DFT results

Within r2SCAN meta-GGA, PdZn3 (Pmmn) is found to have an elastic constant (C11) of 224 GPa, an elastic constant (C12) of 88.2 GPa, an elastic constant (C13) of 90.3 GPa, an elastic constant (C22) of 223 GPa, an elastic constant (C23) of 85.7 GPa and an elastic constant (C33) of 198 GPa.
Y6TeO12 (R-3) was studied in r2SCAN meta-GGA, where its elastic constant (C11) equals 251 GPa, its elastic constant (C12) equals 118 GPa, its elastic constant (C13) equals 95.6 GPa, its elastic constant (C33) equals 266 GPa, its elastic constant (C44) equals 81.5 GPa and its elastic constant (C14) equals -5.2 GPa.
Within r2SCAN meta-GGA, Y2CoNiGe4 (Amm2) is found to have an elastic constant (C44) of 44.2 GPa, an elastic constant (C55) of 57.2 GPa and an elastic constant (C66) of 44.0 GPa.
Within r2SCAN+rVV10, C13H16AgBrN2 (P-1) is found to have an elastic constant (C11) of 23.0 GPa, an elastic constant (C12) of 8.0 GPa, an elastic constant (C13) of 7.9 GPa, an elastic constant (C22) of 12.6 GPa, an elastic constant (C23) of 9.2 GPa and an elastic constant (C33) of 17.3 GPa.